Computed values

amorphous InGaZnO4 (cooled at 3 K/ps), O atom (neighbours Ga at 1.79 Å (which has 3 O), In at 2.08 Å (6 O), Zn at 2.30 Å (5 O); 3.08 Å from the defect) at an O vacancy (charge +1; the missing O was bonded to 2 In, 1 Ga and 1 Zn; nearest metals Ga at 1.6 Å, Zn at 2.0 Å, In at 2.1 Å, In at 2.5 Å and Zn at 3.3 Å) / r²SCAN (remark: not checked against measurements; a learned potential made the glass; this form is never the stable one in HSE06) / isotropic ¹⁷O hyperfine coupling -10.6 MHz / principal ¹⁷O hyperfine value (smallest in size) 3.4 MHz / principal ¹⁷O hyperfine value (middle in size) 4.0 MHz / principal ¹⁷O hyperfine value (largest in size) -39.3 MHz
RhCl(CO)2 adsorbed at the Si-terminated (011) face of MnP-structured RhSi, with axes b < a < c / r2SCAN+rVV10//rev-vdW-DF2 (remark: the same calculation in rev-vdW-DF2 missed its lab check) / adsorption energy (negative if bound) -3.83 eV / formation energy (against Rh(s), CH4(g), H2O(g), HCl(g) and H2(g)) 1.81 eV
gas-phase dissociation GeMe3(OSiH3) → GeMe3 + SiH3O / PBE0-D3(BJ)//ωB97X-D3(BJ) (remark: not checked against measurements) / bond dissociation energy at 0 K 4.63 eV
tBuCOOH adsorbed on bare α-MoO3(010), coverage 0.77 per nm², intact / RPBE-D3//r2SCAN+rVV10 / adsorption energy (negative if bound) -0.41 eV
gas-phase ion-pair formation e⁻ + InMe3(NCMe) → InMe3⁻ + MeCN⁺ + e⁻, NCMe: acetonitrile / ωB97M-V//ωB97X-D3(BJ) (remark: not checked against measurements) / thermochemical threshold energy at 0 K 12.11 eV
AlMe2Cl adsorbed on amorphous Si3N4 with 4.3 F and 4.3 NH per nm², coverage 0.86 per nm², intact / RPBE-D3//r2SCAN+rVV10 (remark: not checked against measurements; one small patch, and a learned potential made the glass; the surface is metastable, as it has a lower form) / adsorption energy (against half a free [AlMe2Cl]2 molecule) -0.57 eV
Zr/h-BN free-standing monolayer with a pentagon-heptagon grain boundary, tilt angle 21.8°, homoelemental B-B bonds (one Zr atom) / HSE06+rVV10 on r2SCAN+rVV10 geometries (remark: not checked against measurements; assumes that the spin changes freely) / barrier to pass through the sheet from where it lands (from above) 2.97 eV / barrier to pass through the sheet from where it lands (from below) 3.48 eV
rutile TiO2 with 1 Al_Ti and 1 H_i per 8-f.u. cell, lowest arrangement found, (101) film clamped to the lattice of SnO2, space group P1 / r2SCAN+rVV10 (remark: not checked against measurements; for one orientation of the dopants) / mean bond length of Al 1.932 Å / shortest bond of Al 1.879 Å / effective coordination number of Al 5.8 / largest displacement of Al from its ideal site 0.03 Å / mean bond length of Ti 1.941 Å / shortest bond of Ti 1.781 Å
amorphous In-Ga-Zn oxide (In:Ga:Zn = 10:1:1), In atom (bonded to 6 O; 3.63 Å from the defect) at an O vacancy (charge 0; the missing O was bonded to 3 In; nearest metals In at 1.8 Å, In at 1.8 Å, In at 3.0 Å, In at 3.2 Å and In at 3.5 Å) / r²SCAN (remark: not checked against measurements; a learned potential made the glass; with the core hole its sign may differ) / initial-state In 1s binding-energy shift (relative to its element's mean in the defect-free film) -0.06 eV / initial-state In 1s binding-energy shift (relative to the same atom without the defect) -0.02 eV
a single Ru adatom at a B step (with a triangular microfacet), with Ge in every third site of its edge, of Ru(0001) / GGA-PBEsol (remark: the adatom is metastable, as it's lower once it enters or rearranges the surface; functionals disagree on its spin; the added element's arrangement is assumed) / distance to the nearest Ru atom (at the step's foot) 2.46 Å / Bader charge (at the step's foot) -0.06 e / magnitude of its Hirshfeld spin moment (at the step's foot) 0.00 μB
O vacancy at the 180° domain boundary on the (010) plane in polar Pca2₁ Hf0.5Zr0.5O2, with the tetragonal pattern reversed and the polar layers in register, which is locally Pbca, cations ordered in planes that alternate along c, at +1% biaxial strain across the polar axis, charge +2, defect at (0.25, 0.75, 0.25) of the non-polar parent's cell, 3-fold O site, one defect per 53 Å² of wall, wall moving with oxygen crossing the cation plane / PBEsol on r2SCAN+rVV10 geometries (remark: not checked against measurements; uncorrected for its images' field, which can attract the wall) / barrier for the wall to step through the defect (easier direction) 0.895 eV / barrier for the wall to step through the defect (harder direction) 1.009 eV / highest overall climb for the wall to pass the defect (easier direction) 1.044 eV / highest overall climb for the wall to pass the defect (harder direction) 1.044 eV
hydroxylated (0001) surface of α-Al2O3 at a bridging OH coverage of 15.3 nm⁻², band of the scissor of SiH2 bonded to Cl and O (mixed with the wag of SiH2 bonded to Cl and O; one mode per cell) at the reacting site after the step O-H* + SiH2Cl2 → O-SiH2Cl* + HCl, 1.4 nm² cell / GGA-PBEsol (remark: such values missed their lab check in r2SCAN+rVV10; the product may have lower forms) / harmonic wavenumber 982 cm-1